First-principles data

reduced-density amorphous InGaZnO4 (ρ = 5.24 g cm⁻³), In atom (with a share of the trapped electrons; neighbours O at 2.08, 2.21 and 2.25 Å; nearest metal Zn at 2.66 Å; 2.96 Å from the defect) at interstitial H (charge -1; as a hydroxyl; nearest metals Ga at 2.5 Å, In at 2.6 Å, In at 2.9 Å, Ga at 2.9 Å and In at 3.0 Å) | r²SCAN (remark: not checked against measurements; a learned potential made the glass; metals trap two of the electrons, and in HSE06 such forms are almost never as stable as charge +1; includes a lasting rearrangement of the glass; without the cell's charged background, about 0.2 eV higher per unit of positive charge; with the core hole its sign may differ) | ΔE_B(In 1s, initial state) with respect to the pristine-film In average: 0.37 eV | In 1s binding energy shift without final-state effects, relative to the same atom in the absence of the defect: 0.03 eV